## rutile GeO2 (space group P42/mnm), Al on Ge's site next to Ga on Ge's site, in its lowest form at each charge
DD-r2SCAN results
remark: the pair may not be bound; not checked against measurements
lowest principal value of the elastic dipole (positive if it expands the crystal) (charge -2, Fermi level at the valence band top): 5.9 eV
middle principal value of the elastic dipole (positive if it expands the crystal) (charge -2, Fermi level at the valence band top): 6.6 eV
highest principal value of the elastic dipole (positive if it expands the crystal) (charge -2, Fermi level at the valence band top): 7.5 eV

## rutile SnO2 (space group P42/mnm), Cd on Sn's site, charge 0, spin 1, about D2h symmetry, nucleus: O with 2 Sn at 2.04 to 2.05 Å and 1 Cd at 2.15 Å, with the most spin, mean of 4 alike
r2SCAN on HSE06 geometries results
remark: in a test radical the isotropic part was over 25% off the all-electron value
isotropic ¹⁷O hyperfine coupling a: -24.8 MHz
axial ¹⁷O hyperfine coupling b (A∥ = a + 2b): -20.2 MHz

## diamond cubic Si (space group Fd-3m), Ag on Si's site next to interstitial H, charge 0, spin 1, about C3v symmetry, nucleus: Si with 4 Si at 2.34 to 2.36 Å, 5.81 Å from the atom with the most spin, mean of 3 alike
PBEsol on HSE06 geometries results
remark: not fully relaxed; the isotropic part lacks core polarization
isotropic ²⁹Si hyperfine coupling a: -3.99 MHz
axial ²⁹Si hyperfine coupling b (A∥ = a + 2b): -0.63 MHz

## KTaO3 with the perovskite structure, R-3m film in (111) orientation, strained -2% along both in-plane directions
DD-PBE0 on r2SCAN+rVV10 geometries results
remark: not checked against measurements
calculated band gap: 3.8 eV

## amorphous InGaZnO_x (In/Ga/Zn molar ratio 1/4/1), O atom (bonded to 2 Ga and 1 Zn; 3.66 Å from the defect) at an O vacancy holding two H (charge 0; as two H on metals; the missing O was bonded to 3 Ga; nearest metals Ga at 2.1 Å, Ga at 2.3 Å, Ga at 2.9 Å, Zn at 3.0 Å and Ga at 3.2 Å)
LAK on r2SCAN geometries results
remark: such values missed their lab check; a learned potential made the glass; includes a lasting rearrangement of the glass
quadrupole coupling C_Q of ¹⁷O: 5.41 MHz

## surface reaction AlCl3(ads) → AlCl2(ads) + Cl(ads) on Al/Rh-terminated RhAl(110) initially covered with PF3 at 3.0 per nm², slab cell with a surface area of 1.01 nm²
harmonic transition-state theory on rev-vdW-DF2 results
remark: this method missed its lab check on clean surfaces' barriers; the layer rearranges into a higher form than its reference, and a lower one may exist; no saddle was found on the path; may be too fast, as any rise to the separated fragments isn't counted
log10 of the forward rate constant in s⁻¹ (200 °C): 11.0
log10 of the forward rate constant in s⁻¹ (300 °C): 11.5
log10 of the forward rate constant in s⁻¹ (400 °C): 11.9
log10 of the reaction probability per collision from the gas (300 °C, if the layer doesn't block it): 0.0

## hydroxylated monoclinic HfO2(-111), with 2.3 terminal OH and 2.3 bridging OH per nm², reaction OH* + tBuOH → OtBu* + H2O (surface group's replacement), 1.31 nm² cell
transition-state theory on r2SCAN+rVV10 results
remark: not checked against measurements; a lower path may exist; the barrier may be largely the molecule's release from another site; the products lie above the transition state
log10 of the rate constant of crossing the barrier in s⁻¹ (from the adsorbed state, 100 °C): 8.4
log10 of the rate constant of crossing the barrier in s⁻¹ (from the adsorbed state, 200 °C): 9.4
log10 of the rate constant of crossing the barrier in s⁻¹ (from the adsorbed state, 300 °C): 10.1
log10 of the rate constant of crossing the barrier in s⁻¹ (from the adsorbed state, 400 °C): 10.5

## α-cristobalite SiO2(101) surface with 4.9 single silanol groups per nm², band of the O-H stretch of hydrogen-bonded OH bonded to Si (one mode per cell) at the reacting site before the step O-Ru(C5H5)* + H2O → O-Ru(OH)* + CpH (earlier: RuCp2 binds at O-H and loses Cp as CpH), 1.6 nm² per periodic cell
rev-vdW-DF2 results
mean length of the stretching bonds: 0.990 Å

## HfCp2Cl2 adsorbed on hydroxylated monoclinic ZrO2(-111), with 4.5 bridging OH per nm², coverage 0.75 per nm², intact
r2SCAN+rVV10 results
remark: partly dissociated, with a bond stretched by over 18%; at best metastable, as a reacted form is lower in r2SCAN+rVV10; a bond of the surface opens
shortest hydrogen bond (O-H···Cl, from the surface's H to the acceptor): 2.59 Å
largest change in Hf-C bond length on adsorption: 1.823 Å
largest change in Hf-Cl bond length on adsorption: 0.227 Å
largest change in C-C bond length on adsorption: 0.053 Å

## amorphous InGaZnO4, reaction In-O + H2S → In-SH + H-O of one molecule with one In-O bond, mean over 3 typical bonds
r2SCAN+rVV10 results
remark: this method missed its lab check on reaction energies; a learned potential made the glass; the search is unsure in glasses with a metal; many such bonds gave no path; at some sites the attacked bond doesn't fully break
reaction energy (from the free gas and the empty glass, negative if favourable): 2.07 eV

## reaction Ir(MeCp)(cod)* → Ir(cod)* + (MeCp)* on Ir(211) precovered with 7.7 NH per nm², 1.82 nm² cell, cod: 1,5-cyclooctadiene
rev-vdW-DF2 results
remark: this method missed its lab check on clean surfaces' barriers
activation barrier from the adsorbed reactant: 0.75 eV

## gaseous Ga(OH)(Me-amd)2, name: bis(N,N'-dimethylacetamidinato)(hydroxo)gallium
B2GP-PLYP-D3(BJ)//ωB97X-D3(BJ) results
remark: not checked against measurements; the ion is at best metastable; a dipole-bound anion wouldn't show in this basis
adiabatic electron affinity (the anion is rearranged): -0.16 eV

## reaction Ru(acac)2(CO)2* + O* → Ru(CH3C(O)CHC(CH2)O)(acac)(CO)2* + OH* on Ru(0001) precovered with 7.5 O per nm², 1.59 nm² cell, acac: acetylacetonate
rev-vdW-DF2 results
remark: this method missed its lab check on clean surfaces' barriers; the clean surface's cell may differ in width
energy of the transition state less that on the clean surface, both relative to the gas: 1.51 eV

## C (space group Fd-3m), Te on C's site, charge +1, 1 unpaired electron, no free-carrier scattering, 1e20 defects/cm³
HSE06 (partly with r2SCAN force constants) + T-matrix and Boltzmann transport results
remark: the same calculation in r2SCAN missed its lab check on dopants that give free carriers; leaves out scattering by the defect's spin or reorientation; from a small supercell, whose images affect the defect strongly
lattice thermal conductivity at 300 K (free paths limited by boundaries to 20 nm): 59.3 W/(m K)
lattice thermal conductivity at 300 K (free paths limited by boundaries to 100 nm): 143 W/(m K)
lattice thermal conductivity at 300 K (free paths limited by boundaries to 1000 nm): 225 W/(m K)

## monoclinic Ga2O3, Zn substitutional on Ga next to a Li interstitial defect, charge +2, spin 1, on the Ga site with 4 O at a mean 1.84 Å, about Cs symmetry, nucleus: O with 3 Ga at 1.86 to 1.99 Å, 2.43 Å from the atom with the most spin, mean of 2 alike
hybrid DFT (HSE06) results
net p spin on the atom (in its PAW sphere): 0.152 electrons

## Mg-doped BP (F-43m, 6.25% of B sites substituted, 2.7×10²¹ cm⁻³), neutral dopants in a periodic supercell, undoped r2SCAN lattice parameters, without SOC
DFT (r2SCAN) results
remark: not checked against measurements
shift on doping of the lowest level into which the valence band edge splits: -1.122 eV
spectral weight of the lowest level into which the valence band edge splits: 26 %
shift on doping of the second-lowest level into which the valence band edge splits: 0.538 eV
spectral weight of the second-lowest level into which the valence band edge splits: 68 %

## ZrN (space group Fm-3m), Ar interstitial defect, most stable, Ar replaces an N atom and kicks it out, 4 N and 6 Zr around Ar, host N displaced off lattice sites, Ar chemical potential from the Ar gas phase
r2SCAN+rVV10 on rescaled r2SCAN geometries results
remark: not checked against measurements; the small cell strains the interstitial, raising its energy
solution energy (without zero-point energy): 12.51 eV
solution energy (with zero-point energy from r2SCAN): 12.56 eV

## Mo-N scission by HF2⁻ at an oxidized Mo nitride surface (aqueous, cluster model MoO2(OH)-NHMoO2OH), 3 additional explicit H₂O, etchant at 1 mol L⁻¹, path starting with binding of the new group at the metal center
ωB97M-V/SMD//B3LYP-D4 results
remark: this method missed its lab check; includes the metal's uptake of water; the metal may hold too few waters; forms with a further bridge, which can be much lower, were left out
electronic energy of the reactant complex relative to the separated reactants: -111.5 kJ/mol
electronic energy of the first transition state relative to the separated reactants (Mo-F forms): -98.0 kJ/mol
electronic energy of the intermediate relative to the separated reactants (with the bond whole and a new group other than water on the metal): -126.6 kJ/mol
electronic energy of the second transition state relative to the separated reactants (Mo-N breaks): -95.1 kJ/mol
electronic energy of the product complex relative to the separated reactants: -205.4 kJ/mol

## clean GaAs(001) beta2(2x4), reaction Sb(CH3)3(g) → Sb(CH3)2* + CH3* (dissociative adsorption) at the two atoms of one dimer (bare As and bare As), top dimer, 2.55 nm² surface cell
HSE06-D3(BJ)//r2SCAN+rVV10 results
remark: not checked against measurements; the adsorbed state is at another site
adsorption energy before reaction (negative if bound): -1.54 eV

## TaB2 (space group P6/mmm), Ga interstitial defect
DFT (r2SCAN) results
remark: not checked against measurements; the ideal crystal is unstable in this method; it pushes an atom of B off its site
solution energy (against bulk Ga): 8.48 eV

## 2H-MoSe2, Be substitutional on Mo
hybrid DFT (HSE06) results
highest stable charge: 0.00 e
lowest stable charge: -2 e

## α-MoTe2, Pt substitutional on Mo
r2SCAN+rVV10 results
remark: this charge state isn't settled
distance from the Pt atom to its nearest neighbour, Te (charge 0): 2.67 Å
displacement of the Pt atom from the lattice site (charge 0): 0.16 Å
distance from the Pt atom to its nearest neighbour, Te (charge -1): 2.59 Å
displacement of the Pt atom from the lattice site (charge -1): 0.76 Å
distance from the Pt atom to its nearest neighbour, Te (charge -2): 2.59 Å
displacement of the Pt atom from the lattice site (charge -2): 0.82 Å

## 3C-SiC (space group F-43m), Be on Si's site, net spin 1 μB at charge -1 and 0 μB at charge -2
r2SCAN + one-dimensional multiphonon theory with HSE06 coupling results
remark: such values missed their lab check badly, and real capture can be far faster
direct multiphonon capture cross-section at 300 K (electron capture at charge -1): 1.4e-18 cm²

## aqueous-phase scission of the silicon–oxygen bond in SiF3-OSi(OH)3 (a molecular model for SiO2) by HF, no extra explicit H2O, [etchant] = 1 M, associative mechanism
r2SCAN-D4/SMD//B3LYP-D4 results
remark: this method missed its lab check; no saddle was found, so a constrained structure stands in for it
Gibbs energy of the second transition state relative to the separated reactants (Si-O breaks, 25 °C): 11.2 kJ/mol